When dirubidium tetrachlorochromate [I4/mmm] is calculated with OFR2, the net magnetic moment μ is 0.57 μB per atom. When GaAl3P3Sb [Pmm2] is calculated with DD-r2SCANH, the theoretical band-gap energy is 1.56 eV. We ran WC on Cd3ZnO4 [P-43m] (-1% biaxial strain in the (110) plane) and found that its lowest optical phonon frequency at Γ (imaginary shown as negative) is 63.84 1/cm. We ran PET-OMAD-S (machine-learned potential) on barium gold silicide (Ba2Au3Si) [Pmm2] and found that its atomic volume is 27.0 Å³/atom. We ran r2SCAN on NaScSSe [P3m1] (remark: doubtful) and found that its electron effective mass m* is 1.29 m_e. When LaYMo2N6 [Pm] is calculated with HSE06, the atomic volume is 16.0 Å³/atom. When mercury zinc sulfide (HgZn3S4) [P-43m] is calculated with HSE06 (remark: without LO-TO splitting), the highest-frequency Γ mode without LO–TO splitting is 317 1/cm. When Mg3Zn4S7 [R3m] is calculated with PET-OMat-S (machine-learned potential), the atomic volume is 21.4 Å³/atom. When intermetallic IrAu3 [Pm-3m] (keeping the IrPd3 lattice) is calculated with HSE06, the mean Fermi velocity ⟨vF⟩ is 6.220 10⁵ m/s. We ran r2SCAN on intermetallic NiCuSn2 [P-3m1] and found that its theoretical band-gap energy is 0.00 eV. We ran r2SCAN on cadmium mercury zinc selenide (Cd4HgZnSe6) [P3m1] and found that its ΔEf is -0.67 eV/atom. When platinum gallium sulfide (PtGa2S4) [C2/m] is calculated with HSE06 (remark: doubtful: it includes the strain energy of another functional's geometry), the ΔEf is -0.47 eV/atom. We ran PBEsol on Li2LuO6I [R-3] (at 8 GPa) and found that its theoretical band-gap energy is 3.02 eV. When Y2PSb [P4/mmm] is calculated with TM, the mean density of states in a window of roughly ±0.2 eV centred on EF is 0.106 states/eV per atom. We ran r2SCAN on ScCuZn2 [Fm-3m] and found that its atomic volume is 14.9 Å³/atom. We ran r2SCAN on ZnPdAu6 [I4/mmm] and found that its ΔEf is -0.14 eV/atom.